DFT results

Formula; System; Method; Remark; Shift in carbon 1s binding energy from that of C bonded to 3 H and O in vapor-phase hafnium tetramethoxide [eV]
a-SiO2 with 2.1 OSiMe3/nm² and 2.1 OH/nm²; "C atom (in C4H13HfO4; bonded to 3 H and O; C-O 1.40 Å; one of 3 alike) of reacted Hf(OMe)4 (turned into C4H13HfO4 (with H from the slab, on O)), surface coverage 0.69 nm⁻²"; HSE06 ΔSCF on r2SCAN+rVV10 geometries; "not checked against measurements; one small patch, and a learned potential made the glass; the surface is metastable, as it has a lower form; other products may be lower"; -1.37